DFT results

We ran TM on Cu5Rh (space group R32, rhombohedral) (remark: doubtful: it includes the strain energy of another functional's geometry) and found that its formation enthalpy is 0.0 eV per atom.
When KRbCaZn2Se4 (space group Cm) is calculated with DFT (PBEsol), the formation enthalpy is -1.2 eV per atom.
We ran HISS on VTaSi2Sb2 (space group P4mm, tetragonal) and found that its calculated energy band gap is 0.0 eV.
When VAu7 (space group Fm-3m) (on the lattice of VRh7) is calculated with DFT (r2SCAN) (remark: without LO-TO splitting), the ω_max(Γ) is 304 cm⁻¹.
We ran DFT (LDA) on SnCo2Mn (space group Fm-3m, cubic) (strained +3.38% in shear between [110] and [001]) and found that its magnetic moment is 1.3 μB/atom. Experimentally, unstrained SnCo2Mn (Fm-3m) has a saturation moment per atom of 1.27 μB.
We ran r2SCAN+rVV10 on CrHfSi2C4 (space group P3m1, trigonal) (at the lattice parameters of HfTaSi2C4) and found that its highest spin magnetic moment among all atomic sites is 2.045 μB.
We ran TPSS on Al4Rh3Cu (space group Pmmm, orthorhombic) and found that its V/N is 13 Å³/atom.
We ran DFT (PBEsol) on Ga4ScN5 (space group I-4m2, tetragonal) (remark: without LO-TO splitting) and found that its ω_max(Γ) is 713 cm⁻¹.
We ran DFT (r2SCAN) on PbPt5 (space group Cmmm, orthorhombic) and found that its lowest optical phonon frequency at Γ (imaginary shown as negative) is 52.69 cm⁻¹.
We ran MVS on Cd2MnI5Cl (space group Cm) (+3% uniaxial strain along [100]) and found that its highest spin magnetic moment among all atomic sites is 4.511 μB.
We ran HSE06+D3(BJ) on V2ZrS3Se3 (space group P3m1, trigonal) and found that its magnetic moment is 0.2 μB/atom.
When B3 ZnO (-0.8% [110] uniaxial strain) is calculated with DFT (PBEsol), the elastic strain energy is 0.381 meV/atom and the uniaxial stress (tension positive) is -0.879 GPa.
We ran DFT (PBEsol) on NiCaBN (space group P4/nmm, tetragonal) (remark: without LO-TO splitting) and found that its ω_max(Γ) is 1249 cm⁻¹.
When LiY2Ag (space group P4/mmm) is calculated with r2SCAN+SOC, the density of states N(E) averaged over approximately E_F ± 0.2 eV is 0.709 states/eV per atom and the Fermi-surface average of v_F is 4.052 10⁵ m/s.
We ran DFT (r2SCAN) on CuAu-ordered AlCuSe2 (space group P-4m2, tetragonal) and found that its formation enthalpy is -0.7 eV per atom.
We ran DFT (r2SCAN) on Mo2YLaB2N2 (space group P4mm, tetragonal) and found that its V/N is 14 Å³/atom.
We ran DFT (r2SCAN) on Mg4O3F2 (space group C2/m, monoclinic) (remark: without LO-TO splitting) and found that its ω_max(Γ) is 607 cm⁻¹.
When Cu3AsS4 (space group P-43m, cubic) (+2.4% (001) biaxial strain) is calculated with rMS-RPBEl, the density of states N(E) averaged over approximately E_F ± 0.2 eV is 0.347 states/eV per atom, the elastic strain energy is 5.768 meV/atom and the average in-plane normal stress (+ tensile, − compressive) is 2.269 GPa.
When ScPS (space group P4/nmm) is calculated with PET-OMat-S (machine-learned potential) (remark: without LO-TO splitting), the ω_max(Γ) is 304 cm⁻¹.
When Ga4N2PAs (space group R3m, rhombohedral) is calculated with MACE-MPA-0 (machine-learned potential), the formation enthalpy is -0.2 eV per atom.
We ran DFT (r2SCAN) on Hg5SeTe4 (space group I-4m2, tetragonal) (remark: without LO-TO splitting) and found that its ω_max(Γ) is 146 cm⁻¹.
When ZrNb2N3 (space group P-6m2) is calculated with PET-OMAD-S (machine-learned potential), the formation enthalpy is -1.5 eV per atom.
When AlGa7S8 (space group P3m1, trigonal) (-1% [11-20] uniaxial strain) is calculated with DD-RSH-CAM, the calculated minimum direct band gap is 3.370 eV.
When rocksalt ScN (+4.5% [111] uniaxial strain) is calculated with HSEsol, the calculated minimum direct band gap is 1.743 eV, the elastic strain energy is 30.72 meV/atom and the uniaxial stress (tension positive) is 19.93 GPa. Measurements on unstrained ScN (rock-salt, Fm-3m) find a smallest direct gap of 2.1 eV.